{"compound": "NaNiO2", "space_group": "P21/c", "system": "(010) surface, 13.5 Å film", "method": "r2SCAN+rVV10", "surface energy σ [J/m^2]": 1.39}
{"compound": "ordered Si0.5Ge0.5", "space_group": "Imm2, orthorhombic", "system": "Ge-site Sn (Sn_Ge) (next to 4 Si), on 1 of 16 sublattice sites", "method": "DFT-PBEsol", "substitution energy E_sub [eV]": 0.41}
{"compound": "Pd8Zn2P", "space_group": "P4/mmm", "method": "HSEsol", "DOS within ~0.4 eV of E_F [states/eV per atom]": 0.409}
{"compound": "InGa3Al4Se8", "space_group": "P3m1, trigonal", "system": "Ga-site Pb (Pb_Ga) (site 3 of 3), on 1 of 9 sublattice sites", "method": "HSE06+D3(BJ)", "remark": "doubtful", "calculated width of the largest electronic gap close to E_F [eV]": 0.766, "net spin magnetic moment per cell [Bohr magnetons]": 1}
{"compound": "Ni2Ge", "space_group": "P-62m, hexagonal", "system": "Ge-site As (As_Ge) (site 1 of 2), on 1 of 9 sublattice sites", "method": "r2SCAN+rVV10+SOC", "DOS within ~0.4 eV of E_F [states/eV per atom]": 0.359}
{"compound": "Hf3Sc3Au8", "space_group": "Amm2, orthorhombic", "method": "DFT-HSE06", "ΔH_f [eV per atom]": -0.64}
{"compound": "CaFeCoC2", "space_group": "I-4m2, tetragonal", "system": "Ca-site Sr (Sr_Ca), on 1 of 5 sublattice sites", "method": "DFT-r2SCAN", "cell length a [angstrom]": 3.405, "c lattice constant [angstrom]": 10.11, "average distance from the dopant site to its 22 nearest neighbors [angstrom]": 3.113, "volumetric strain based on volume per atom [%]": 1.875}
{"compound": "MgTaRuCo", "space_group": "F-43m, cubic", "system": "neutral Co-on-Mg antisite (Co_Mg), 32-atom supercell, referenced to the pure elements", "method": "TM", "remark": "doubtful: it includes the strain energy of another functional's geometry", "formation energy [eV]": 0.82}
{"compound": "LaRuFeSi2", "space_group": "I-4m2, tetragonal", "system": "(100) facet, 4.1 Å thick layer", "method": "PBEsol+DMFT", "calculated energy gap [eV]": 0.00}
{"compound": "Ti2Fe", "space_group": "I4/mmm, tetragonal", "system": "(001) facet, 9.4 Å thick layer", "method": "DFT-PBEsol", "surface energy σ [J/m^2]": 2.00}
{"compound": "Mg19Sn2In3", "space_group": "P1", "system": "close pair", "method": "DFT-r2SCAN", "DOS within ~0.4 eV of E_F [states/eV per atom]": 0.397}
{"compound": "CuInSn2", "space_group": "P4/mmm, tetragonal", "system": "In-site Ga (Ga_In), 12.5% Ga substitution", "method": "DFT (LDA)", "remark": "doubtful: the k-mesh, or the interpolation on it, may be too coarse", "DOS within ~0.4 eV of E_F [states/eV per atom]": 0.387}